First-principles data

Calculations on monoclinic C6H7NS (space group Pc, monoclinic) with r2SCAN+rVV10 yield a carbon 2p occupation number per atom of 2.8, a DOS-weighted average of E − E_VBM over occupied C 2p states of -5.19 eV, a hydrogen 1s occupation number per atom of 0.6, a DOS-weighted average of E − E_VBM over occupied H 1s states of -6.98 eV, a nitrogen 2p occupation number per atom of 3.8 and a DOS-weighted average of E − E_VBM over occupied N 2p states of -8.32 eV.
Calculations on monoclinic intermetallic Zr2Bi (space group C2/m, monoclinic) with DFT (r2SCAN) yield a zirconium 4d occupation number per atom of 3.1, a centre of gravity of the occupied Zr 4d states with respect to the Fermi energy of -1.68 eV, a bismuth 6s occupation number per atom of 1.6, a centre of gravity of the occupied Bi 6s states with respect to the Fermi energy of -11.59 eV, a bismuth 6p occupation number per atom of 3.6 and a centre of gravity of the occupied Bi 6p states with respect to the Fermi energy of -3.31 eV.
Calculations on hexagonal Y4C2BiS (space group P-6m2, hexagonal) with DFT (r2SCAN) yield an yttrium 4d occupation number per atom of 1.9, a carbon 2p occupation number per atom of 3.4, a centre of gravity of the occupied C 2p states with respect to the Fermi energy of -1.74 eV, a bismuth 6s occupation number per atom of 1.7, a centre of gravity of the occupied Bi 6s states with respect to the Fermi energy of -11.02 eV and a bismuth 6p occupation number per atom of 3.5.
Calculations on tetragonal intermetallic MnPd3Al2 (space group P4/mmm, tetragonal) with DFT (r2SCAN) yield a manganese 3d occupation number per atom of 5.4, a centre of gravity of the occupied Mn 3d states with respect to the Fermi energy of -3.69 eV, a palladium 4d occupation number per atom of 9.4, a centre of gravity of the occupied Pd 4d states with respect to the Fermi energy of -3.98 eV, an aluminum 3p occupation number per atom of 2.2 and a centre of gravity of the occupied Al 3p states with respect to the Fermi energy of -4.28 eV.
With r2SCAN+rVV10, we obtain for monoclinic C4H10N4S2 (space group P2_1/c, monoclinic) a sulfur 3p occupation number per atom of 4.3 and a DOS-weighted average of E − E_VBM over occupied S 3p states of -1.64 eV.
With DFT (r2SCAN), we obtain for Na2B2Se7 (space group C2/c) a boron 2p occupation number per atom of 2.4, a selenium 4p occupation number per atom of 4.3 and a DOS-weighted average of E − E_VBM over occupied Se 4p states of -2.66 eV.
Calculations on trigonal Sr3Ga3Ge2NbO14 (space group P321, trigonal) with DFT (r2SCAN) yield a gallium 4s occupation number per atom of 0.5, a DOS-weighted average of E − E_VBM over occupied Ga 4s states of -5.32 eV, a gallium 4p occupation number per atom of 0.7, a DOS-weighted average of E − E_VBM over occupied Ga 4p states of -3.13 eV, a germanium 4s occupation number per atom of 0.6 and a DOS-weighted average of E − E_VBM over occupied Ge 4s states of -6.54 eV.
Calculations on trigonal BiGeTe3 (space group P-31m, trigonal) with r2SCAN+rVV10 yield a tellurium 5s occupation number per atom of 1.8, a DOS-weighted average of E − E_VBM over occupied Te 5s states of -11.04 eV, a tellurium 5p occupation number per atom of 4.2 and a DOS-weighted average of E − E_VBM over occupied Te 5p states of -2.53 eV.